1. YCrO3 (Pnma), double counting: following, kelvin: 600: PBEsol+DMFT at 600 K magnetic-ion contribution to the states at the poorer edge of the DMFT gap (0 if there is no gap or a wide band sets it) 77 %
2. Mn2FeZn (P4/nmm), double counting: fixed, kelvin: 600: PBEsol+DMFT at 600 K with a fixed double counting magnetic-ion contribution to the states at the poorer edge of the DMFT gap (0 if there is no gap or a wide band sets it) 0.0 %
3. KNi2S2 (I4/mmm): PBEsol+DMFT at 600 K with a fixed double counting magnetic-ion contribution to the states at the poorer edge of the DMFT gap (0 if there is no gap or a wide band sets it) 0.0 %
4. NeV2S4 (C2/m), double counting: fixed, kelvin: 600: PBEsol+DMFT at 600 K with a fixed double counting magnetic-ion contribution to the states at the poorer edge of the DMFT gap (0 if there is no gap or a wide band sets it) 0.0 %